r2SCAN+rVV10 predicts that double perovskite Cs$_{2}$BiCuCl$_{6}$ [Fm-3m] has a ΔH$_{f}$ of -1.6 eV per atom.
r²SCAN predicts that AmCl3 [P63/m] has a ΔH$_{f}$ of -2.3 eV per atom. In the lab, it shows a formation enthalpy of -249.2 kcal/mol, or -2.702 eV/atom (298 K).
r²SCAN predicts that Hf₂ZnB₂ [Cmmm, orthorhombic] has a ΔH$_{f}$ of -0.7 eV per atom.
r2SCAN+rVV10 gives tetragonal Lu$_{5}$Ni$_{2}$Sb [I4/mcm] a ΔH$_{f}$ of -0.6 eV per atom.
r²SCAN predicts that WCoP [P4/nmm] has a ΔH$_{f}$ of -0.3 eV per atom.
r²SCAN gives tetragonal BaTlInGa$_{2}$ [I-4m2] a ΔH$_{f}$ of -0.4 eV per atom.
r²SCAN predicts that orthorhombic Pt$_{8}$Si [Cmmm] has a ΔH$_{f}$ of -0.2 eV per atom.
rev-vdW-DF2 predicts that WZ indium phosphide has a ΔH$_{f}$ of -0.2 eV per atom. Experiment gives InP (F-43m) a formation enthalpy of -0.477 eV/atom.
r²SCAN predicts that rhombohedral Na$_{4}$AuPbSb [R3m] has a ΔH$_{f}$ of -0.4 eV per atom.
r²SCAN predicts that Zr3O4F4 [P-6] has a ΔH$_{f}$ of -3.8 eV per atom.
r²SCAN gives tetragonal Ti$_{3}$RhH$_{4}$ [P4/mmm] a ΔH$_{f}$ of -0.6 eV per atom.
r²SCAN gives Cs2NiP2 [Cmcm] a ΔH$_{f}$ of -0.6 eV per atom.
HSE predicts that ZnBe(CN2)2 [C222] has a ΔH$_{f}$ of -0.3 eV per atom.
r²SCAN predicts that orthorhombic RbBiO$_{2}$ [Ima2] has a ΔH$_{f}$ of -1.4 eV per atom.
GGA-PBEsol predicts that trigonal Lu$_{3}$ThSn$_{2}$C$_{2}$ [P3m1] has a ΔH$_{f}$ of -0.6 eV per atom.
r2SCAN+rVV10 gives CaNiN [P-6m2] a ΔH$_{f}$ of -0.6 eV per atom.
r²SCAN gives tetragonal ThSnSe [P4/nmm] a ΔH$_{f}$ of -1.4 eV per atom.
r2SCAN+rVV10 predicts that orthorhombic Rb$_{2}$PdC$_{2}$ [Pnnm] has a ΔH$_{f}$ of 0.0 eV per atom.
r2SCAN+rVV10 gives trigonal WB$_{2}$Se$_{3}$S [P3m1] a ΔH$_{f}$ of -0.4 eV per atom.
r2SCAN+rVV10 gives monoclinic cesium persulfate [C2/m] a ΔH$_{f}$ of -1.6 eV per atom.
r2SCAN+D4 predicts that trigonal Li$_{3}$YBi$_{2}$Se$_{2}$S$_{4}$ [P-3m1] has a ΔH$_{f}$ of -1.3 eV per atom.
r²SCAN predicts that Heusler Au$_{2}$ZrIn has a ΔH$_{f}$ of -0.5 eV per atom.
HSE gives orthorhombic Cd$_{3}$O$_{2}$S [Cmc2$_{1}$] a ΔH$_{f}$ of -0.9 eV per atom.
r²SCAN predicts that orthorhombic Ca$_{6}$SiN$_{2}$Se [Cmmm] has a ΔH$_{f}$ of -1.2 eV per atom.
r2SCAN+rVV10 gives trigonal BaGa$_{2}$H$_{2}$ [P-3m1] a ΔH$_{f}$ of -0.6 eV per atom.
r²SCAN gives TiReTc [P4/mmm] a ΔH$_{f}$ of -0.4 eV per atom.
r²SCAN predicts that cubic Ba$_{3}$GeO [Pm-3m] has a ΔH$_{f}$ of -1.5 eV per atom.
r²SCAN predicts that orthorhombic KCaLu(CN$_{2}$)F$_{4}$ [Pnma] has a ΔH$_{f}$ of -2.8 eV per atom.
r2SCAN+rVV10 predicts that cubic francium hydride [Fm-3m] has a ΔH$_{f}$ of -0.2 eV per atom.
r²SCAN predicts that cubic HfCuSn [F-43m] has a ΔH$_{f}$ of -0.2 eV per atom.
r²SCAN gives tetragonal SrZn$_{2}$Ge$_{2}$ [I4/mmm] a ΔH$_{f}$ of -0.4 eV per atom.
r2SCAN+rVV10 gives monoclinic CsAg$_{3}$S$_{2}$ [C2/m] a ΔH$_{f}$ of -0.5 eV per atom.